{"compound": "Si(100)-(2×1), with one Cl on each dimer atom", "system": "one impact of a neutral 5 eV F atom, incident along the normal, on a line that passes 1.91 Å from Si 1.2 Å below the top and 0.14 Å from Si 2.5 Å below the top, slab at 0 K, depths below the host's highest atom, negative above it", "method": "r²SCAN molecular dynamics", "remark": "one trajectory, not a mean", "depth of the projectile at t = 50.4 fs [angstrom]": -0.11, "depth of the projectile at t = 57.8 fs [angstrom]": 0.51, "depth of the projectile at t = 68.1 fs [angstrom]": 1.19, "depth of the projectile at t = 137.7 fs [angstrom]": 0.79, "depth of the projectile at t = 179.2 fs [angstrom]": 1.06, "depth of the projectile at t = 262.7 fs [angstrom]": 1.10}
{"compound": "fluorinated monoclinic HfO2(-111), with 18.3 F per nm², after adding 3.1 HF per nm²", "system": "one impact of a neutral 25 eV Ar atom, incident along the surface normal, on a trajectory passing 1.60 Å from the F atom 2.5 Å below the top and 0.76 Å from the F atom 3.6 Å below the top, substrate at 0 K, depth measured down from the topmost host atom, negative above it", "method": "r²SCAN molecular dynamics", "remark": "one trajectory, not a mean", "depth of the projectile at t = 364.4 fs [angstrom]": -2.92}
{"compound": "GaN(0001), with three Cl for every four top Ga atoms", "system": "one impact of a neutral 50 eV Ar atom, incident along the normal, on a line that passes 1.65 Å from Cl 1.8 Å above the top and 1.91 Å from Cl 1.8 Å above the top, slab at 0 K, depths below the host's highest atom, negative above it", "method": "r²SCAN molecular dynamics", "remark": "one trajectory, not a mean", "depth of the projectile at t = 29.9 fs [angstrom]": -1.19, "depth of the projectile at t = 56.2 fs [angstrom]": -1.79, "depth of the projectile at t = 101.9 fs [angstrom]": -2.99, "depth of the projectile at t = 166.7 fs [angstrom]": -4.85, "depth of the projectile at t = 206 fs [angstrom]": -6.06}
{"compound": "reconstructed F-terminated amorphous SiO2", "system": "one impact of a neutral 50 eV Ar atom, impact along the surface normal, aimed at 0.1 Å from the centre of the broadest gap between the top-lying atoms, b = 1.84 Å relative to F 0.5 Å below the top and b = 1.56 Å relative to O 1.2 Å below the top, slab at 0 K, depths from the host's highest atom, sign negative above it", "method": "r²SCAN molecular dynamics", "remark": "one trajectory, not a mean; a learned potential made the glass", "depth of the projectile at t = 539.3 fs [angstrom]": 5.99}
{"compound": "MgO(100) surface without adsorbates", "system": "one impact of a neutral 50 eV Ar atom, incident along the normal, aimed at a point 0.1 Å from the middle of the widest gap between the top atoms, on a line that passes 1.40 Å from O at the top and 1.45 Å from Mg at the top, slab at 0 K, depths below the host's highest atom, negative above it", "method": "r²SCAN molecular dynamics", "remark": "one trajectory, not a mean", "depth of the projectile at t = 0.8 fs [angstrom]": -3.77, "depth of the projectile at t = 5 fs [angstrom]": -3.12, "depth of the projectile at t = 9.2 fs [angstrom]": -2.47, "depth of the projectile at t = 13.4 fs [angstrom]": -1.82, "depth of the projectile at t = 17.8 fs [angstrom]": -1.18, "depth of the projectile at t = 21.8 fs [angstrom]": -0.67}
{"compound": "reconstructed F-terminated amorphous Al2O3", "system": "one impact of a neutral 50 eV Ar atom, impact along the surface normal, aimed at 0.1 Å from the centre of the broadest gap between the top-lying atoms, b = 0.39 Å relative to Al 1.4 Å below the top and b = 1.55 Å relative to O 0.9 Å below the top, slab at 0 K, depths from the host's highest atom, sign negative above it", "method": "r²SCAN molecular dynamics", "remark": "the slab is thin for this impact; one trajectory, not a mean; a learned potential made the glass", "depth of the projectile at t = 33.1 fs [angstrom]": 0.55, "depth of the projectile at t = 52.9 fs [angstrom]": 0.55, "depth of the projectile at t = 102.1 fs [angstrom]": -0.05, "depth of the projectile at t = 124.8 fs [angstrom]": -0.60, "depth of the projectile at t = 146.2 fs [angstrom]": -1.20, "depth of the projectile at t = 187.4 fs [angstrom]": -2.46}